4H-silicon carbide, yttrium substituting for silicon, 4H polytype, charge 0, spin 1/2, on the quasi-cubic site of Si, about Cs symmetry, nucleus: C with 3 Si at 1.85 to 1.88 Å and 1 Y at 2.23 Å, with the most spin
functional: DD-PBE0 on HSE06 geometries
¹³C Fermi contact term a: 59.9 MHz
anisotropic ¹³C HFC A_aniso (A∥ = A_iso + 2A_aniso): 49.6 MHz
N↑ − N↓ in the atom's Voronoi cell: 0.516 electrons